Calculated properties

Task: estimate the rev-vdW-DF2 result for the reaction I2* → 2 I* on N-terminated ε-TaN(10-11) (remark: this method missed its lab check; no saddle, as the path falls straight to the products; a reactant or product has no intact minimum).
Answer: highest energy on the proposed pathway, relative to the vapour-phase reactant -1.08 eV

Q: What does optB88-vdW//rev-vdW-DF2 give for the reaction Ir(CH2CHCH2)3* → Ir(CH2CHCH2)2(CH2CHCH)* + H* on Ir(111) precovered with 3.7 NH per nm² (1.61 nm² cell) (remark: the same calculation in rev-vdW-DF2 missed its lab check on clean surfaces' barriers; counts from the reactant's rearranged layer; the top may be too high, as its layer is in a higher form than the reactant's; the search may have missed a lower arrangement of the layer; the barrier may be far too high, as the top wasn't joined to the reactant; the barrier may be too low, as DFT didn't follow the whole path; any barrier to entering the layer is left out; no saddle, as the path falls straight to the products)?
A: The highest energy on the proposed pathway, relative to the vapour-phase reactant is 0.00 eV.

Q: What does optB88-vdW//rev-vdW-DF2 give for RuO4* → RuO3* + O* on Ru/Si-terminated CsCl-type RuSi(110) with 14.4 Si/nm² preadsorbed (A = 0.97 nm²) (remark: the same calculation in rev-vdW-DF2 missed its lab check on clean surfaces' barriers; the surface itself rearranges; the barrier may be far too high, as the top wasn't joined to the reactant; no saddle, as the path falls straight to the products; further bonds break past the saddle)?
A: The highest energy on the proposed pathway, relative to the vapour-phase reactant is -7.57 eV.

Task: estimate the RPBE//rev-vdW-DF2 result for the Al(C2H5)2I* → Al(C2H5)2* + I* step on a θ-CuAl2(101) slab with mixed Al/Cu termination (remark: no saddle was found on the path; the top lies below the separated reactants or products).
Answer: highest energy on the proposed pathway, relative to the vapour-phase reactant -0.56 eV

Q: What does optB88-vdW//rev-vdW-DF2 give for the elementary step Co(CH2CHCH2)(CO)3* → Co(CH2CHCH2)(CO)2* + CO* over the Si termination of CoSi2(111) in the presence of preadsorbed chlorine (8.1 atoms/nm²) (A = 1.49 nm²) (remark: the same calculation in rev-vdW-DF2 missed its lab check on clean surfaces' barriers; the layer rearranges into a higher form than its reference, and a lower one may exist; the barrier may be far too high, as the top wasn't joined to the reactant; any barrier to entering the layer is left out; no saddle, as the path falls straight to the products)?
A: The highest energy on the proposed pathway, relative to the vapour-phase reactant is -0.20 eV.

Q: What does optB88-vdW//rev-vdW-DF2 give for the reaction Ru(EtCp)(dmpd)* → Ru(dmpd)* + (EtCp)* on Ru(10-15) precovered with 5.9 CO per nm² (1.69 nm² cell, dmpd: 2,4-dimethylpentadienyl) (remark: the same calculation in rev-vdW-DF2 missed its lab check on clean surfaces' barriers; any barrier to entering the layer is left out; no saddle was found on the path)?
A: The highest energy on the proposed pathway, relative to the vapour-phase reactant is -3.64 eV.

Task: estimate the r²SCAN+rVV10//rev-vdW-DF2 result for AlH(CH3)2* → Al(CH3)2* + H* on Ti-precovered, Al-terminated Al3Ti(110) (17.9 Ti/nm²) (A = 1.4 nm²) (remark: the same calculation in rev-vdW-DF2 missed its lab check on clean surfaces' barriers; the surface itself rearranges; may include the slab's own magnetism; the program warned about an electronic state; no saddle, as the path falls straight to the products; a reactant or product has no intact minimum).
Answer: highest energy on the proposed pathway, relative to the vapour-phase reactant -4.35 eV

Q: What does rev-vdW-DF2 give for bromine transfer from SiH2Br2* to the Sc/Si-terminated ScSi(010) surface (c < a < b axis convention) to give SiH2Br* and Br* (remark: this method missed its lab check; it probably has a faster way to split; no saddle was found on the path)?
A: The highest energy on the proposed pathway, relative to the vapour-phase reactant is -3.16 eV.